DFT results

- In2GaAlN4 in Imm2, #44: PBEsol harmonic mean of the directional hole effective masses 0.713 m₀
- MgHg4Zn3Te8 in P3m1: r2SCAN harmonic mean of the directional hole effective masses 0.120 m₀